Calculated properties

| crystal | system | method | remark | isotropic static electronic polarizability [Å3] |
|---|---|---|---|---|
| gaseous AuCl(N2) | name: chloro(dinitrogen)gold | ωB97M-V without VV10//ωB97X-D3(BJ) | not checked against measurements | 9.04 |
| gaseous Ir(OAc) | name: (acetato)iridium | ωB97M-V without VV10//ωB97X-D3(BJ) | not checked against measurements; a ground state's spin is unsure | 10.5 |
| gaseous GeCp2 | name: bis(cyclopentadienyl)germanium | ωB97M-V without VV10//ωB97X-D3(BJ) | not checked against measurements | 22.3 |
| gaseous Sn(OMe)4 | name: tetramethoxotin | ωB97M-V without VV10//ωB97X-D3(BJ) | not checked against measurements | 15.3 |
| gaseous ZrCl2(NMe2)2 | name: dichlorobis(dimethylamido)zirconium | ωB97M-V without VV10//ωB97X-D3(BJ) | not checked against measurements | 21.0 |
| gaseous TaF3 | name: tantalum trifluoride | ωB97M-V without VV10//ωB97X-D3(BJ) | not checked against measurements | 7.23 |
| gaseous SeHPh | name: hydrido(phenyl)selenium | ωB97M-V without VV10//ωB97X-D3(BJ) | not checked against measurements | 14.9 |
| gaseous Nb(NEt2)3 | name: tris(diethylamido)niobium | ωB97M-V without VV10//ωB97X-D3(BJ) | not checked against measurements | 34.1 |
| gaseous GaCl3(thf) | name: trichloro(tetrahydrofuran)gallium | ωB97M-V without VV10//ωB97X-D3(BJ) | not checked against measurements | 17.5 |
| gaseous NI | name: nitrogen monoiodide | ωB97M-V without VV10//ωB97X-D3(BJ) | not checked against measurements | 6.22 |
| gaseous SiCpH | name: (cyclopentadienyl)hydridosilicon | ωB97M-V without VV10//ωB97X-D3(BJ) | not checked against measurements | 13.2 |
| gaseous ZnCl(OAc) | name: (acetato)chlorozinc | ωB97M-V without VV10//ωB97X-D3(BJ) | not checked against measurements | 9.79 |
| gaseous SbCl2Br | name: bromodichloroantimony | ωB97M-V without VV10//ωB97X-D3(BJ) | not checked against measurements | 13.6 |
| gaseous BaF | name: barium monofluoride | ωB97M-V without VV10//ωB97X-D3(BJ) | not checked against measurements | 36.7 |
| gaseous AuO | name: gold monoxide | ωB97M-V without VV10//ωB97X-D3(BJ) | not checked against measurements | 5.32 |
| gaseous MoClBr | name: bromochloromolybdenum | ωB97M-V without VV10//ωB97X-D3(BJ) | not checked against measurements | 11.9 |